First-principles data

## a-InGaZnO (In:Ga:Zn = 4:2:3), O atom (neighbours In at 2.06 Å (which has 5 O), Zn at 2.07 Å (4 O), In at 2.13 Å (5 O), In at 2.30 Å (6 O); 2.76 Å from the defect) at interstitial H (charge -1; as H on metal; nearest metals Zn at 1.7 Å, Zn at 1.8 Å, In at 2.4 Å, In at 3.2 Å and Ga at 3.2 Å)
HSE06 ΔSCF on r²SCAN geometries results
remark: not checked against measurements; a learned potential made the glass; usually not the lowest form at this charge; includes a lasting rearrangement of the glass; without the cell's charged background, about 0.2 eV higher per unit of positive charge
O 1s core-level binding energy shift relative to the O average in the defect-free film: -0.38 eV

## 4H-SiC, C-site Zn (Zn$_\text{C}$), Wyckoff site 2b, coordination number 4 with Si ligands, mean distance 1.88 Å, optimal growth conditions for this dopant, elemental-referenced chemical potentials 0 eV (Zn) and -0.59 eV (C)
r²SCAN with HSE06 band edges results
remark: not checked against measurements
defect formation energy at the valence band maximum (q = +2): 4.03 eV
defect formation energy at the valence band maximum (q = +1): 5.03 eV
defect formation energy at the valence band maximum (q = 0): 6.75 eV
defect formation energy at the valence band maximum (q = -1): 9.13 eV
defect formation energy at the valence band maximum (q = -2): 12.00 eV
formation energy for E$_{F}$ in the middle of the band gap: 6.60 eV

## CO adsorbed on Si(100)-(2×1), with one OH and one H on each dimer, and every OH on the same side of the row, coverage 0.85 per nm², intact
RPBE-D3//r²SCAN+rVV10 results
remark: not checked against measurements; at best metastable, as a reacted form is lower in r2SCAN+rVV10
ΔE$_{ads}$ (negative means binding): -0.20 eV

## wurtzite GaN (P6$_{3}$mc), Ga-site Mn (Mn$_\text{Ga}$), μ$_{tot}$(q = +2) = 2 μB, μ$_{tot}$(q = +1) = 3 μB
DFT-r2SCAN results
remark: such values missed their lab check
luminescence band width at 0 K for capture of an electron by the defect with charge +2: 0.47 eV

## P42/nmc tetragonal ZrO$_{2}$, Mg on 6.25% of cation sites, compensating O vacancies on 3.12% of O sites, polar-phase (001) in-plane lattice, ε$_{∥}$ = -2%, this phase in its lowest-energy epitaxial orientation, single quasirandom Zr$_{30}$Mg$_{2}$O$_{62}$ supercell
r²SCAN+rVV10 results
remark: this method missed its lab check
mean strain-clamped static permittivity, electronic plus ionic: 40.1
out-of-plane static permittivity at constant strain, with the four-fold axis perpendicular to the film: 20.4
lowest principal low-frequency permittivity at constant strain, electronic plus ionic: 20.3
second-largest principal static permittivity at constant strain: 42.8
largest eigenvalue of the static dielectric tensor at fixed strain: 57.2

## amorphous InGaZnO4, O atom (neighbours Zn at 1.94 Å (which has 4 O), Zn at 1.95 Å (4 O), Zn at 2.06 Å (5 O), In at 2.51 Å (6 O); 3.32 Å from the defect) at an O vacancy (charge 0; the missing O was bonded to 2 In and 2 Zn; nearest metals In at 1.7 Å, Zn at 1.8 Å, In at 2.4 Å, Ga at 3.0 Å and Zn at 3.5 Å), 1 eV broadening, energy scale calibrated to ZnO's measured peak
r²SCAN with half a core hole results
remark: such values missed their lab check; a learned potential made the glass; includes a lasting rearrangement of the glass
O K-edge onset energy (σ = 0.25 Mb): 531.27 eV
O K-edge XAS centroid (528–548 eV): 538.37 eV
position of the 1st of 4 absorption peaks at the O K edge: 532.8 eV
O K-edge NEXAFS peak energy (2nd peak out of 4): 534.3 eV
O K-edge photoabsorption peak location (no. 3 of 4): 536.8 eV
O K-edge XAS peak position (4th of 4 peaks): 540.8 eV

## α-cristobalite SiO2(101) with 4.9 single silanols per nm², etch step (*NH)3SiF + H2O(g) → (*NH)2SiF(OH) + *NH2 (H2O breaking the Si-N back bond; NH in place of three of the site's O neighbours), 1.63 nm² cell
ωB97M-V//r²SCAN+rVV10 with a CCSD(T) cluster correction results
remark: not checked against measurements
pre-reaction adsorption energy, negative for a bound state: -0.67 eV
reaction energy relative to the separated reactants: -0.01 eV

## [Ti(C$_{6}$H$_{4}$O$_{2}$)$_{2}$(H$_{2}$O)$_{2}$] in aqueous solution, distorted octahedral, singlet, ligand bound by 4 phenolic O; ligand, in any protonation state: catecholate
ωB97M-V/SMD//B3LYP-D4 with no outer waters results
partial charge on Ti from IAO population analysis: 1.52 e
mean intrinsic atomic orbital charge per catecholate ligand: -0.96 e
average IAO charge per water ligand: 0.20 e
most positive IAO partial charge among the hydrogen atoms: 0.447 e